With r2SCAN+rVV10, we obtain for Sr₃PbTe₄ [P4/mmm] a formation energy of -1.64 eV per atom. Calculations on Fr₂LiSbAt₆ [Fm3̄m] with r2SCAN+rVV10 yield a formation energy of -0.94 eV per atom. Calculations on anti-CdCl2-type Cs2O [R-3m] with r2SCAN+rVV10 yield a formation energy of -1.20 eV per atom. In experiments on it, the formation enthalpy is -346 kJ/mol (hexagonal, 298 K). With r2SCAN, we obtain for Cu₃Au₃Ga [P6₃/m] a formation energy of -0.07 eV per atom. Calculations on ordered LaIn₀.₇₅Ga₀.₂₅ [Pmm2] with r2SCAN yield a formation energy of -0.64 eV per atom. Calculations on Y₃Co₇Ga₂ [R3̄m] with r2SCAN yield a formation energy of -0.22 eV per atom. With r2SCAN, we obtain for Ti₅PtZn₄ [P4/mmm] a formation energy of -0.36 eV per atom. With r2SCAN, we obtain for Y₃Cu₃Zn₈ [Immm] a formation energy of -0.33 eV per atom.